Compound & Case & Functional & Remark & Result \\
\hline
vacuum-separated ZrO$_2$ (111) slab containing 3 cation planes and constructed from the non-centrosymmetric orthorhombic structure (space group Pca2_1) & polarization along c, H$_2$O adsorbed on both sides, 4 per side per 46 Å² surface cell & HSE06 on r2SCAN+rVV10 geometries & not checked against measurements; includes the effect of the field from its faces' net charge & surface excess energy per unit area relative to the parent crystal and gaseous H$_2$O at 0 K, averaged over both sides -0.171 J m-2; relative energy (references: bulk monoclinic P21/c and free H$_2$O, 0 K) -18.6 meV per cation \\
vacuum-separated Hf$_{0.5}$Zr$_{0.5}$O$_2$ (001) slab containing 6 cation planes and constructed from the non-centrosymmetric orthorhombic structure (space group Pca2_1) & polar axis c, Hf and Zr in alternate planes, at -3% biaxial strain, bare, faces named by its polarization as cut & HSE06 on r2SCAN+rVV10 geometries & not checked against measurements; the film left that phase as it relaxed, and what it became depends on the search & surface excess energy per unit area, averaged over both sides and referenced to the equally strained crystal 1.300 J m-2; E − E$_{bulk}$(monoclinic P21/c, unstrained) 497.7 meV per cation; vacuum level of the positively polarized surface relative to the negatively polarized surface 0.00 eV \\